Computed values

At the PBEsol level, BeCu2SnSe3S (space group P1) shows a shear modulus (Hill average) of 31.35 GPa, a Young's modulus (Hill average) of 82.31 GPa, a highest zone-centre vibration of the computed cell of 507.2 cm⁻¹, an energy of mixing from BeCu2SnSe4 and BeCu2SnS4 in the I-4 structure of 2.536 meV/atom, a Poisson's ratio (Hill average) of 0.313 and a longitudinal speed of sound in a polycrystal of 4.630 km/s.
According to r2SCAN, Mg2PbGePAs3 (space group P1) has an electron effective mass of 0.09 electron masses.
According to HSE06, CaMgScWO6 (space group Cm) has a theoretical band gap of 0.00 eV.
At the DD-RSH-CAM level, AgScGeO4 (space group I-4) shows a theoretical band gap of 5.71 eV.
At the PBEsol level, AlGaN2 (space group Pmn2_1) shows a volume of 10.9 Å³ per atom.
According to PBEsol, YAlN2 (space group P3m1) (under biaxial strain of -0.5% in the (10-10) plane) (remark: without LO-TO splitting) has a highest zone-center phonon of 709 cm⁻¹.
At the HSE06 level, AlAsO4 (space group I-4) (+2% biaxial strain in the (001) plane) shows a theoretical smallest direct gap of 6.446 eV, an energy relative to the unstrained cell of 1.063 meV/atom and a mean in-plane stress, positive in tension of 0.694 GPa.
At the AK13 level, InScGaY2N5 (space group Cm) (remark: doubtful) shows a hole mass (harmonic mean over directions) of 1.424 m_e.
At the SevenNet-l3i5 (machine-learned potential) level, Mg3Ta2NbPt6 (space group Cmmm) shows a bulk modulus of 122 GPa.
At the MACE-MPA-0 (machine-learned potential) level, Sc3PdNi2 (space group P4/mmm) shows a bulk modulus of 107 GPa.
At the PBEsol level, BaSrCa2Li (space group P4/mmm) (on the lattice of BaSrCa2Cu) shows a resistivity times mean free path, ρλ (along c) of 28.53 10⁻¹⁶ Ω m².
According to r2SCAN, InAl2NP2 (space group Imm2) (under biaxial strain of +1.5% in the (001) plane) has a lattice constant a of 3.826 Å, a lattice constant b of 11.23 Å, a lattice constant c of 5.165 Å, a density of 3.664 g/cm³, a mean distance to the nearest neighbour of 2.106 Å and a shortest distance from P to its first shell of neighbours of 2.362 Å.
According to r2SCAN, CuGe2Bi3 (space group Imm2) has a volume of 30.9 Å³ per atom.
According to PBEsol, BaAg2TiF8 (space group P2/m) (at 8 GPa) has a volume of 13.3 Å³ per atom.
When SrMoO4 (I41/a) is measured, the refractive index is 1.94 (scheelite, single crystal). According to HSE06+BSE, scheelite-type SrMoO4 (space group I4_1/a) has a binding energy of the lowest direct exciton of 1.750 eV, an energy of the lowest bright exciton of 3.852 eV and a refractive index at 589 nm with excitons of 2.022.
According to r2SCAN+rVV10+SOC, TaTe2 (space group P63/mmc) (on the lattice of VTe2) has a density of states within about 0.2 eV of the Fermi level of 0.747 states/eV per atom.